Relaxed structures from a DFT study of atomic F adsorbed on Si-terminated tetragonal WSi2(112) precovered with 14.5 Si per nm²

They can include metastable forms and reference structures, such as a clean host or a free molecule. Learned potentials proposed many of the starting structures, and made any amorphous part.

A slab (FSi78W24), relaxed in rev-vdW-DF2 with the first 48 atoms held:
103
Lattice="12.8777 0 0 -3.2607 9.6582 0 0 0 25" pbc="T T F"
Si 3.079 3.092 6
Si 9.518 3.092 6
Si -0.154 6.311 6
Si 6.285 6.311 6
Si 3.051 9.531 6
Si 9.49 9.531 6
Si 5.51 2.3 6.67
Si 11.949 2.3 6.67
Si 2.276 5.519 6.67
Si 8.715 5.519 6.67
Si -0.957 8.739 6.67
Si 5.482 8.739 6.67
W 1.479 1.485 7.322
W 7.918 1.485 7.322
W 4.685 4.705 7.322
W 11.124 4.705 7.322
W 1.451 7.924 7.322
W 7.89 7.924 7.322
Si 3.887 0.671 7.973
Si 10.326 0.671 7.973
Si 0.654 3.89 7.973
Si 7.093 3.89 7.973
Si 3.86 7.109 7.973
Si 10.299 7.109 7.973
Si 3.085 3.098 8.643
Si 9.524 3.098 8.643
Si -0.148 6.317 8.643
Si 6.29 6.317 8.643
Si 3.057 9.537 8.643
Si 9.496 9.537 8.643
W 5.493 2.283 9.294
W 11.932 2.283 9.294
W 2.26 5.503 9.294
W 8.699 5.503 9.294
W -0.973 8.722 9.294
W 5.465 8.722 9.294
Si 1.462 1.468 9.946
Si 7.901 1.468 9.946
Si 4.668 4.688 9.946
Si 11.107 4.688 9.946
Si 1.435 7.907 9.946
Si 7.874 7.907 9.946
Si 3.893 0.676 10.616
Si 10.332 0.676 10.616
Si 0.66 3.896 10.616
Si 7.099 3.896 10.616
Si 3.866 7.115 10.616
Si 10.304 7.115 10.616
W 9.489 9.53 11.229
W 3.082 3.095 11.325
W 9.514 3.081 11.257
W -0.155 6.324 11.274
W 6.281 6.32 11.333
W 3.044 9.516 11.311
Si 5.512 2.262 11.901
Si 11.926 2.276 11.912
Si 2.256 5.504 11.918
Si 8.721 5.505 11.889
Si -1.029 8.75 11.929
Si 5.47 8.714 11.923
Si 1.439 1.459 12.612
Si 4.693 4.715 12.632
Si 11.104 4.673 12.644
Si 7.961 7.994 12.57
Si 7.922 1.46 12.699
Si 1.422 7.934 12.691
W 10.371 0.7 13.226
W 0.647 3.903 13.18
W 7.145 3.88 13.19
W 10.331 7.093 13.236
W 3.871 0.725 13.254
W 3.835 7.122 13.338
Si -0.195 6.239 13.826
Si 9.571 3.117 13.851
Si 6.352 6.238 13.94
Si 2.979 3.129 13.977
Si 3.009 9.53 13.962
Si -0.49 1.836 14.464
Si 5.42 2.614 14.492
Si 8.752 5.507 14.478
Si -0.774 8.547 14.508
Si 5.392 9.059 14.486
Si 2.102 5.65 14.556
Si 8.884 8.777 14.754
Si 2.686 1.3 15.578
Si -0.392 4.167 15.672
Si 4.839 5.998 15.732
Si 9.694 1.475 15.807
Si 7.787 3.31 15.799
Si -2.01 6.088 15.815
Si 4.907 0.469 15.994
Si 7.237 7.27 16.021
Si 3.487 7.894 16.063
Si 3.776 3.88 16.241
Si 0.544 0.476 16.338
Si 1.628 4.988 16.797
Si -0.843 8.038 16.825
Si 11.775 2.209 16.933
Si 5.69 2.535 16.947
Si 8.674 5.416 16.898
Si 5.56 8.952 16.878
Si 1.478 7.31 17.296
F 1.835 7.781 18.814

A slab (FSi78W24), relaxed in rev-vdW-DF2 with the first 48 atoms held:
103
Lattice="12.8777 0 0 -3.2607 9.6582 0 0 0 25" pbc="T T F"
Si 3.079 3.092 6
Si 9.518 3.092 6
Si -0.154 6.311 6
Si 6.285 6.311 6
Si 3.051 9.531 6
Si 9.49 9.531 6
Si 5.51 2.3 6.67
Si 11.949 2.3 6.67
Si 2.276 5.519 6.67
Si 8.715 5.519 6.67
Si -0.957 8.739 6.67
Si 5.482 8.739 6.67
W 1.479 1.485 7.322
W 7.918 1.485 7.322
W 4.685 4.705 7.322
W 11.124 4.705 7.322
W 1.451 7.924 7.322
W 7.89 7.924 7.322
Si 3.887 0.671 7.973
Si 10.326 0.671 7.973
Si 0.654 3.89 7.973
Si 7.093 3.89 7.973
Si 3.86 7.109 7.973
Si 10.299 7.109 7.973
Si 3.085 3.098 8.643
Si 9.524 3.098 8.643
Si -0.148 6.317 8.643
Si 6.29 6.317 8.643
Si 3.057 9.537 8.643
Si 9.496 9.537 8.643
W 5.493 2.283 9.294
W 11.932 2.283 9.294
W 2.26 5.503 9.294
W 8.699 5.503 9.294
W -0.973 8.722 9.294
W 5.465 8.722 9.294
Si 1.462 1.468 9.946
Si 7.901 1.468 9.946
Si 4.668 4.688 9.946
Si 11.107 4.688 9.946
Si 1.435 7.907 9.946
Si 7.874 7.907 9.946
Si 3.893 0.676 10.616
Si 10.332 0.676 10.616
Si 0.66 3.896 10.616
Si 7.099 3.896 10.616
Si 3.866 7.115 10.616
Si 10.304 7.115 10.616
W 9.487 9.536 11.238
W 3.086 3.092 11.327
W 9.516 3.084 11.259
W -0.162 6.326 11.292
W 6.284 6.315 11.332
W 3.04 9.514 11.306
Si 5.506 2.255 11.891
Si 11.922 2.287 11.905
Si 2.263 5.499 11.927
Si 8.715 5.503 11.888
Si -1.03 8.744 11.931
Si 5.469 8.712 11.918
Si 1.441 1.474 12.578
Si 4.691 4.709 12.628
Si 7.949 8.001 12.558
Si 7.926 1.457 12.675
Si 11.1 4.684 12.651
Si 1.427 7.933 12.674
W 10.355 0.7 13.231
W 0.649 3.926 13.215
W 7.136 3.862 13.188
W 3.861 0.702 13.265
W 3.847 7.117 13.314
W 10.304 7.098 13.264
Si 9.562 3.118 13.845
Si -0.227 6.28 13.838
Si 6.335 6.23 13.927
Si 3.007 9.506 13.93
Si 2.962 3.054 13.97
Si -0.497 1.836 14.416
Si 5.441 2.54 14.479
Si 8.693 5.504 14.481
Si -0.987 8.692 14.532
Si 5.375 9.064 14.486
Si 2.01 5.84 14.59
Si 8.788 8.712 14.791
Si 2.698 1.281 15.638
Si -0.55 4.062 15.617
Si 4.802 5.98 15.7
Si 9.666 1.454 15.793
Si 7.771 3.268 15.787
Si 10.804 5.992 15.814
Si 4.917 0.381 15.999
Si 7.192 7.226 16.047
Si 3.85 3.814 16.144
Si 3.5 7.909 16.067
Si 0.427 0.591 16.191
Si 1.594 4.546 16.716
Si -0.581 7.698 16.651
Si 5.699 2.462 16.947
Si 8.626 5.373 16.909
Si 5.555 8.95 16.887
Si 11.671 2.202 17.017
Si 1.588 6.824 16.976
F -1.071 8.401 18.043

A slab (FSi78W24), relaxed in rev-vdW-DF2 with the first 48 atoms held:
103
Lattice="12.8777 0 0 -3.2607 9.6582 0 0 0 25" pbc="T T F"
Si 3.079 3.092 6
Si 9.518 3.092 6
Si -0.154 6.311 6
Si 6.285 6.311 6
Si 3.051 9.531 6
Si 9.49 9.531 6
Si 5.51 2.3 6.67
Si 11.949 2.3 6.67
Si 2.276 5.519 6.67
Si 8.715 5.519 6.67
Si -0.957 8.739 6.67
Si 5.482 8.739 6.67
W 1.479 1.485 7.322
W 7.918 1.485 7.322
W 4.685 4.705 7.322
W 11.124 4.705 7.322
W 1.451 7.924 7.322
W 7.89 7.924 7.322
Si 3.887 0.671 7.973
Si 10.326 0.671 7.973
Si 0.654 3.89 7.973
Si 7.093 3.89 7.973
Si 3.86 7.109 7.973
Si 10.299 7.109 7.973
Si 3.085 3.098 8.643
Si 9.524 3.098 8.643
Si -0.148 6.317 8.643
Si 6.29 6.317 8.643
Si 3.057 9.537 8.643
Si 9.496 9.537 8.643
W 5.493 2.283 9.294
W 11.932 2.283 9.294
W 2.26 5.503 9.294
W 8.699 5.503 9.294
W -0.973 8.722 9.294
W 5.465 8.722 9.294
Si 1.462 1.468 9.946
Si 7.901 1.468 9.946
Si 4.668 4.688 9.946
Si 11.107 4.688 9.946
Si 1.435 7.907 9.946
Si 7.874 7.907 9.946
Si 3.893 0.676 10.616
Si 10.332 0.676 10.616
Si 0.66 3.896 10.616
Si 7.099 3.896 10.616
Si 3.866 7.115 10.616
Si 10.304 7.115 10.616
W 9.483 9.532 11.232
W 3.08 3.087 11.324
W 9.518 3.083 11.262
W -0.158 6.325 11.273
W 6.292 6.316 11.337
W 3.044 9.526 11.306
Si 5.51 2.265 11.899
Si 11.921 2.27 11.924
Si 2.265 5.491 11.916
Si 8.709 5.517 11.89
Si 5.48 8.72 11.931
Si -1.031 8.753 11.927
Si 1.435 1.473 12.598
Si 4.7 4.706 12.625
Si 11.104 4.676 12.638
Si 7.947 7.993 12.583
Si 7.903 1.45 12.719
Si 1.437 7.937 12.663
W 0.649 3.915 13.197
W 7.142 3.886 13.2
W 3.869 7.113 13.224
W 10.335 7.102 13.236
W 3.863 0.719 13.259
W 10.347 0.696 13.269
Si 9.554 3.102 13.842
Si -0.206 6.255 13.801
Si 2.96 3.118 13.994
Si 6.332 6.223 14.011
Si 2.988 9.469 13.951
Si -0.506 1.876 14.48
Si 5.415 2.602 14.479
Si 8.831 5.444 14.476
Si -0.833 8.575 14.516
Si 5.284 9.001 14.514
Si 2.068 5.875 14.567
Si 8.89 8.787 14.746
Si 2.691 1.245 15.584
Si 4.512 6.105 15.588
Si -0.346 4.245 15.69
Si 9.774 1.506 15.831
Si 7.791 3.29 15.812
Si -2.009 6.125 15.851
Si 4.899 0.369 15.97
Si 7.366 7.29 15.993
Si 3.754 3.903 16.223
Si 0.517 0.527 16.331
Si 1.643 5.097 16.842
Si 5.768 8.966 16.815
Si 5.67 2.481 16.921
Si 8.686 5.412 16.902
Si 1.525 7.529 16.899
Si -0.891 8.12 16.889
Si 11.813 2.293 16.953
Si 3.918 7.571 17.401
F 4.192 6.861 18.84

A slab (Si78W24), relaxed in rev-vdW-DF2 with the first 48 atoms held:
102
Lattice="12.8777 0 0 -3.2607 9.6582 0 0 0 25" pbc="T T F"
Si 3.079 3.092 6
Si 9.518 3.092 6
Si -0.154 6.311 6
Si 6.285 6.311 6
Si 3.051 9.531 6
Si 9.49 9.531 6
Si 5.51 2.3 6.67
Si 11.949 2.3 6.67
Si 2.276 5.519 6.67
Si 8.715 5.519 6.67
Si -0.957 8.739 6.67
Si 5.482 8.739 6.67
W 1.479 1.485 7.322
W 7.918 1.485 7.322
W 4.685 4.705 7.322
W 11.124 4.705 7.322
W 1.451 7.924 7.322
W 7.89 7.924 7.322
Si 3.887 0.671 7.973
Si 10.326 0.671 7.973
Si 0.654 3.89 7.973
Si 7.093 3.89 7.973
Si 3.86 7.109 7.973
Si 10.299 7.109 7.973
Si 3.085 3.098 8.643
Si 9.524 3.098 8.643
Si -0.148 6.317 8.643
Si 6.29 6.317 8.643
Si 3.057 9.537 8.643
Si 9.496 9.537 8.643
W 5.493 2.283 9.294
W 11.932 2.283 9.294
W 2.26 5.503 9.294
W 8.699 5.503 9.294
W -0.973 8.722 9.294
W 5.465 8.722 9.294
Si 1.462 1.468 9.946
Si 7.901 1.468 9.946
Si 4.668 4.688 9.946
Si 11.107 4.688 9.946
Si 1.435 7.907 9.946
Si 7.874 7.907 9.946
Si 3.893 0.676 10.616
Si 10.332 0.676 10.616
Si 0.66 3.896 10.616
Si 7.099 3.896 10.616
Si 3.866 7.115 10.616
Si 10.304 7.115 10.616
W 9.485 9.53 11.229
W 3.08 3.086 11.318
W 9.517 3.084 11.261
W -0.159 6.324 11.27
W 6.292 6.32 11.338
W 3.045 9.525 11.301
Si 5.513 2.266 11.899
Si 11.918 2.268 11.921
Si 2.266 5.489 11.91
Si 8.71 5.519 11.893
Si 5.482 8.718 11.93
Si -1.029 8.754 11.929
Si 1.44 1.469 12.604
Si 4.7 4.706 12.629
Si 11.102 4.673 12.644
Si 7.947 7.987 12.587
Si 7.898 1.447 12.729
Si 1.433 7.933 12.67
W 0.652 3.912 13.186
W 7.144 3.891 13.201
W 3.871 7.108 13.224
W 10.344 7.102 13.241
W 3.868 0.725 13.255
W 10.351 0.695 13.26
Si -0.195 6.252 13.808
Si 9.558 3.09 13.855
Si 2.968 3.133 13.99
Si 6.29 6.209 14.038
Si 2.981 9.458 13.957
Si -0.5 1.864 14.47
Si 5.415 2.615 14.48
Si 8.84 5.444 14.471
Si 2.094 5.796 14.535
Si -0.797 8.57 14.52
Si 5.278 8.999 14.488
Si 8.898 8.786 14.743
Si 2.715 1.274 15.587
Si -0.332 4.248 15.68
Si 4.45 6.233 15.68
Si 7.805 3.298 15.82
Si 9.773 1.464 15.856
Si -1.986 6.129 15.85
Si 4.918 0.387 15.991
Si 7.347 7.312 15.993
Si 3.773 3.953 16.228
Si 0.551 0.517 16.317
Si 1.664 5.137 16.824
Si 5.67 8.918 16.799
Si 11.838 2.282 16.928
Si 5.676 2.512 16.92
Si 8.69 5.434 16.885
Si -0.798 8.092 16.887
Si 1.657 7.578 16.988
Si 3.98 7.427 17.75
